Task: estimate the EAM (force field) result for tetragonal TaMo2 (space group I4/mmm).
Answer: atomic volume 16.3 Å³/atom

Q: What does revPBE give for trigonal HfTaCN (space group P3m1)?
A: The atomic volume is 11.7 Å³/atom.